Calculated properties

1. clean TiN(100) surface, reaction ZnEt2 → ZnEt* + Et* (ZnEt2 = diethylzinc) at a full inhibitor layer of aniline (bound by aniline → C6H6N* + ½ H2; 4.5 per nm²), less one molecule per cell,, cell footprint 1.78 nm²: rev-vdW-DF2//r2SCAN+rVV10 (remark: not checked against measurements; its electronic state is in doubt) activation barrier (from the adsorbed state) 0.69 eV
2. hydroxylated monoclinic HfO2(-111), with 2.3 terminal OH and 2.3 bridging OH per nm², reaction O-H* + MoCl5 → O-MoCl4* + HCl (with that O pulled off the surface), 1.31 nm² cell, gas at 10 Pa: transition-state theory on optB88-vdW//r2SCAN+rVV10 (remark: r2SCAN+rVV10 missed its lab check on sticking probabilities; a lower path may exist; other bonds change too; with estimated vibrations) log10 of the reverse rate constant in s⁻¹ (250 °C) -0.5, log10 of the reaction probability per collision (250 °C) 0.0
3. methylated amorphous SiO2 (a model of SiOCH), with 2.8 Si-CH3 and 1.4 OH per nm², reaction O-H* + Ir(acac)3 → O-Ir(acac)2* + Hacac (Ir(acac)3 = tris(acetylacetonato)iridium) at a full inhibitor layer of (dimethylamino)trimethylsilane (bound by SiMe3(NMe2) + H* → SiC3H9* + C2H7N; 0.7 per nm²), 1.45 nm² cell, gas at 10 Pa: transition-state theory on rev-vdW-DF2//r2SCAN+rVV10 (remark: not checked against measurements; crowded by its periodic images; one patch of a glass that a learned potential made; the slab may have a lower form; with estimated vibrations) log10 of the net rate per site in s⁻¹, ignoring competing reactions (150 °C) -26.1, log10 of the net rate per site in s⁻¹, ignoring competing reactions (250 °C) -21.2, log10 of the net rate per site in s⁻¹, ignoring competing reactions (350 °C) -18.4
4. clean W(110) surface, reaction AlMe2(OiPr) → AlC4H10O* + CH3* (AlMe2(OiPr) = isopropoxodimethylaluminium) at a full inhibitor layer of aniline (bound by aniline → C6H6N* + ½ H2; 2.7 per nm²), less one molecule per cell,, at a gas pressure of 10 Pa, in a 1.48 nm² simulation cell: transition-state theory on r2SCAN+rVV10 (remark: not checked against measurements; with estimated vibrations) Arrhenius activation energy of the reaction from the adsorbed state (250 °C) 0.14 eV, log10 of the prefactor of the reaction from the adsorbed state in s⁻¹ (250 °C) 13.1, log10 of the rate constant of the reaction from the adsorbed state in s⁻¹ (250 °C) 11.7, log10 of the reverse rate constant in s⁻¹ (250 °C) 9.2, log10 of the forward rate per site in s⁻¹, ignoring the reverse reaction (250 °C) 4.3
5. bare Cu(110), bis(ethylcyclopentadienyl)ruthenium adsorbed, 1.08 nm² cell: RPBE//r2SCAN+rVV10 (remark: not checked against measurements; crowded by its periodic images) molecular adsorption energy (negative if bound) 0.54 eV
6. clean Co(0001) surface, dicarbonyl(cyclopentadienyl)cobalt adsorbed on a full inhibitor layer of butanethiol (bound by BuSH → C4H9S* + ½ H2; 6.1 per nm²), at a gas pressure of 10 Pa, in a 1.47 nm² simulation cell: transition-state theory on optB88-vdW//r2SCAN+rVV10 (remark: not checked against measurements; with estimated vibrations) log10 of the equilibrium fractional coverage by the intact molecule, ignoring reactions (250 °C) -9.6
7. pristine NiSi(010) in the Pnma setting, where b is the smallest lattice parameter, bis(ethylcyclopentadienyl)ruthenium adsorbed on a full inhibitor layer of aniline (bound by aniline → C6H6N* + H*; 2.7 per nm²), cell footprint 1.13 nm²: transition-state theory on optB88-vdW//r2SCAN+rVV10 (remark: not checked against measurements; the slab has a lower form; with estimated vibrations) Arrhenius activation energy of molecular desorption (250 °C) 1.12 eV, log10 of the rate constant of molecular desorption in s⁻¹ (150 °C) 4.9, log10 of the rate constant of molecular desorption in s⁻¹ (250 °C) 7.5, log10 of the rate constant of molecular desorption in s⁻¹ (350 °C) 9.2
8. Mo(110) surface covered by half a monolayer of oxygen on triply coordinated sites in a (2×1) pattern, tricarbonyl(trimethylenemethane)ruthenium adsorbed, cell footprint 1.12 nm²: transition-state theory on rev-vdW-DF2//r2SCAN+rVV10 (remark: not checked against measurements; a lower, reacted state exists) Arrhenius activation energy of molecular desorption (250 °C) 0.65 eV, log10 of the rate constant of molecular desorption in s⁻¹ (150 °C) 11.3, log10 of the rate constant of molecular desorption in s⁻¹ (250 °C) 12.8
9. amorphous MoO3, OH coverage 4.1 nm⁻² (native MoOx model), reaction O-H* + Ru(cymene)(chd) → O-Ru(cymene)(chd·H)* (Ru(cymene)(chd) = (1,3-cyclohexadiene)(p-cymene)ruthenium), at a gas pressure of 10 Pa, in a 1.46 nm² simulation cell: transition-state theory on rev-vdW-DF2//r2SCAN+rVV10 (remark: this method missed its lab check on sticking probabilities; a lower path may exist; an upper limit; from a constrained structure, not a true saddle; one patch of a glass that a learned potential made; with estimated vibrations) log10 of the rate constant of the reaction from the adsorbed state in s⁻¹ (250 °C) 1.6
10. clean WC(0001) (W-terminated), reaction Hf(NEtMe)4 → Hf(NEtMe)3* + NEtMe* (Hf(NEtMe)4 = tetrakis(ethylmethylamido)hafnium), cell footprint 0.88 nm²: r2SCAN+rVV10 (remark: crowded by its periodic images) Hf-N distance at the transition state (a bond that the reaction breaks) 2.58 Å, lower bound on the transition state's imaginary frequency 185 cm-1
11. clean Ru(0001) surface, reaction [C6H5N]H* + Rh(acac)3 → [C6H5N]Rh(acac)2* + Hacac (Rh(acac)3 = tris(acetylacetonato)rhodium) at a full inhibitor layer of aniline (bound by aniline → C6H6N* + ½ H2; 1.9 per nm²), cell footprint 1.57 nm²: optB88-vdW//r2SCAN+rVV10 (remark: not checked against measurements; the top may be a constrained point on the way into the layer) transition-state energy (relative to the separated reactants) 0.24 eV, activation barrier (from the adsorbed state) 1.41 eV